First-principles data

CrFe4Cu in F-43m by r²SCAN+rVV10 => DOS near EF (about ±0.2 eV) 0.810 states/eV per atom, spin polarization ratio near the Fermi energy -28.90 %, largest single-site spin moment (m_max) 3.341 μB
Fe₂Si in P3̄m1 by GGA-PBEsol => DOS near EF (about ±0.2 eV) 0.572 states/eV per atom, spin polarization ratio near the Fermi energy 54.58 %, largest single-site spin moment (m_max) 2.552 μB